Calculated properties

According to HSEsol, Rb2Pd3S4 in Fmmm has an energy of formation of -0.91 eV per atom.
At the r2SCAN level, Li2AgNbO4 in Pmn21 shows an energy of formation of -2.15 eV per atom.
At the PBE level, Cu2WTe4 in I-42m shows an energy of formation of -0.04 eV per atom.
According to PBE, La3AuI3 in P2_1/m has an energy of formation of -1.16 eV per atom.
At the r2SCAN level, Y2O3 in Pbcn shows an energy of formation of -3.81 eV per atom. In the lab, Y2O3 (cubic, Ia-3) shows a formation enthalpy of -455.4 kcal/mol, or -3.95 eV/atom (298 K).
At the r2SCAN level, TmPd2Pb in Fm-3m shows an energy of formation of -0.76 eV per atom.
According to r2SCAN, Nb2MoOs in Fm-3m has an energy of formation of -0.32 eV per atom.
At the r2SCAN level, NaBiTi2O6 in P4mm shows an energy of formation of -2.65 eV per atom.
According to r2SCAN, NaCo4S5 in P-6m2 has an energy of formation of -0.57 eV per atom.
At the r2SCAN level, TiNi2Rh in P4/mmm shows an energy of formation of -0.56 eV per atom.
According to HSE06, Cs2PbHgF6 in Fm-3m has an energy of formation of -2.31 eV per atom.
According to PBE0, CsMgF3 in Pm-3m has an energy of formation of -3.30 eV per atom.
According to r2SCAN+U, Ba4Mn2Nb2O11 in C2/m has an energy of formation of -3.00 eV per atom.
At the r2SCAN+rVV10 level, Mo2CF2 in R-3m shows an energy of formation of -1.12 eV per atom.
At the optB86b-vdW level, InOCl in Pmmn shows an energy of formation of -1.54 eV per atom.
According to PBE, LuPt4Si2 in P4_2/mnm has an energy of formation of -0.91 eV per atom.
According to r2SCAN, CuZnGa4S8 in P1 has an energy of formation of -0.75 eV per atom.
At the r2SCAN+rVV10 level, Sn4Ta2O9 in P3m1 shows an energy of formation of -2.07 eV per atom.
According to r2SCAN, Sr2MgUO6 in C2/m has an energy of formation of -3.30 eV per atom.
According to optB86b-vdW, BHF2 in P3_121 has an energy of formation of -1.89 eV per atom.
At the r2SCAN level, Li2YTl in Fm-3m shows an energy of formation of -0.32 eV per atom.
At the PBE level, SiB2O5 in P2_1 shows an energy of formation of -2.44 eV per atom.
According to r2SCAN+U, ScWO4 in Pnc2 has an energy of formation of -2.89 eV per atom.
At the r2SCAN+U level, MnUF7 in Imma shows an energy of formation of -3.51 eV per atom.